DFT results

r2SCAN+SOC run on trigonal TiPtS₂Te₂ in No. 156 finished: average DOS within approximately ±0.2 eV of the Fermi level = 0.566 states/eV per atom, maximum local spin moment = 0.263 μB, maximum absolute m_orb over all atomic sites = 0.003 μB
GGA-PBEsol run on tetragonal La₄Ag₂O in No. 139, at the lattice parameters of La₄Cu₂O finished: average DOS within approximately ±0.2 eV of the Fermi level = 0.676 states/eV per atom
GGA-PBEsol run on tetragonal Pd₃Sn in No. 139, at the lattice parameters of Ni₃Sn finished: average DOS within approximately ±0.2 eV of the Fermi level = 0.257 states/eV per atom, average electron speed at the Fermi level = 9.807 10⁵ m/s, polarization-averaged intraband plasma energy = 7.399 eV, intraband plasma frequency ωp (E ∥ ab) = 6.426 eV, c-axis Drude plasma frequency = 9.037 eV, ρ0λ averaged over transport directions = 9.143 10⁻¹⁶ Ω m²
r2SCAN meta-GGA run on trigonal Nb₂Ru₄Mo₃ in No. 164 finished: average DOS within approximately ±0.2 eV of the Fermi level = 0.941 states/eV per atom
optB88-vdW run on WC-type niobium nitride in No. 187, under +3.6% shear between [112̄0] and [0001] finished: average DOS within approximately ±0.2 eV of the Fermi level = 0.133 states/eV per atom, E_strain = 9.323 meV atom⁻¹, shearing stress (τ) = 7.438 GPa
GGA-PBEsol run on Pd3Ag in I4/mmm finished: average DOS within approximately ±0.2 eV of the Fermi level = 1.396 states/eV per atom, average electron speed at the Fermi level = 2.385 10⁵ m/s, polarization-averaged intraband plasma energy = 4.993 eV, intraband plasma frequency ωp (E ∥ ab) = 5.343 eV, ρ0λ averaged over transport directions = 7.721 10⁻¹⁶ Ω m², basal-plane ρλ = 7.271 10⁻¹⁶ Ω m²
WC run on Hf3ZrRh2 in P4/mmm finished: average DOS within approximately ±0.2 eV of the Fermi level = 0.782 states/eV per atom
WC run on MoSi2-type AlAu2 in I4/mmm finished: average DOS within approximately ±0.2 eV of the Fermi level = 0.235 states/eV per atom, average electron speed at the Fermi level = 11.61 10⁵ m/s
DFT-LDA run on fluorite-type nickel disilicide finished: average DOS within approximately ±0.2 eV of the Fermi level = 0.295 states/eV per atom, average electron speed at the Fermi level = 6.786 10⁵ m/s
r2SCAN meta-GGA run on Ba2Rh2Si3Ge3 in C2, -1.5% uniaxial strain along [001] finished: average DOS within approximately ±0.2 eV of the Fermi level = 0.402 states/eV per atom, E_strain = 1.729 meV atom⁻¹, σ_uniaxial (tensile > 0) = -1.789 GPa
r2SCAN meta-GGA run on tetragonal MnCo₂AuN in No. 123 finished: average DOS within approximately ±0.2 eV of the Fermi level = 0.484 states/eV per atom, spin polarisation of the electronic states near the Fermi level = -56.49 %, maximum local spin moment = 3.378 μB
DFT-LDA run on Mo3Ir in Pm-3n, +2% uniaxial strain along [111] finished: average DOS within approximately ±0.2 eV of the Fermi level = 1.160 states/eV per atom
r2SCAN meta-GGA run on tetragonal EuZn₂GaSi in No. 107 finished: average DOS within approximately ±0.2 eV of the Fermi level = 0.549 states/eV per atom, spin polarisation of the electronic states near the Fermi level = 61.69 %, modulus of rigidity (Hill average) = 54.73 GPa, E_VRH = 131.4 GPa, C11 = 139.2 GPa, C12 = 28.66 GPa
optB88-vdW run on rhombohedral SnGe₄ in No. 160 finished: average DOS within approximately ±0.2 eV of the Fermi level = 0.054 states/eV per atom
GGA-PBEsol run on trigonal In₄P₂NSb in No. 156 finished: average DOS within approximately ±0.2 eV of the Fermi level = 0.103 states/eV per atom, modulus of rigidity (Hill average) = 22.42 GPa, E_VRH = 60.21 GPa, C11 = 89.05 GPa, C12 = 51.26 GPa, C13 = 42.99 GPa
WC run on tetragonal TiIrAl₅ in No. 123 finished: average DOS within approximately ±0.2 eV of the Fermi level = 0.443 states/eV per atom
GGA-PBEsol run on cubic IrPd₇ in No. 225 (remark: doubtful) finished: average DOS within approximately ±0.2 eV of the Fermi level = 1.706 states/eV per atom
GGA-PBEsol run on tetragonal AuCu₆Zn in No. 123 finished: average DOS within approximately ±0.2 eV of the Fermi level = 0.265 states/eV per atom, modulus of rigidity (Hill average) = 52.73 GPa, E_VRH = 142.7 GPa, C11 = 249.2 GPa, C12 = 101.3 GPa, C13 = 140.9 GPa
r2SCAN meta-GGA run on CaRhNiSi2 in I-4m2, +1.2% uniaxial strain along [110] finished: average DOS within approximately ±0.2 eV of the Fermi level = 0.556 states/eV per atom, E_strain = 0.975 meV atom⁻¹, σ_uniaxial (tensile > 0) = 1.645 GPa
GGA-PBEsol run on tetragonal Ti₂CuPd₅ in No. 139, -3.6% biaxial (001) strain at constant perpendicular cell length (remark: doubtful: two programs disagree under PBEsol) finished: average DOS within approximately ±0.2 eV of the Fermi level = 1.050 states/eV per atom, maximum local spin moment = 0.291 μB
HSE06 hybrid DFT run on cubic TaFe₄Pd in No. 216 finished: average DOS within approximately ±0.2 eV of the Fermi level = 0.577 states/eV per atom, spin polarisation of the electronic states near the Fermi level = -22.42 %, maximum local spin moment = 3.006 μB
GGA-PBEsol run on TaNi2Si3 in P-4m2 finished: average DOS within approximately ±0.2 eV of the Fermi level = 0.485 states/eV per atom, modulus of rigidity (Hill average) = 67.57 GPa, E_VRH = 178.6 GPa, C11 = 272.7 GPa, C12 = 69.12 GPa, C13 = 138.0 GPa
PBEsol+SOC run on Mg5TiSn2 in C222 finished: average DOS within approximately ±0.2 eV of the Fermi level = 0.610 states/eV per atom, maximum local spin moment = 0.777 μB, maximum absolute m_orb over all atomic sites = 0.023 μB
AM05 run on Zr2CoSi2 in C2/m, -2% uniaxial strain along [100] finished: average DOS within approximately ±0.2 eV of the Fermi level = 0.699 states/eV per atom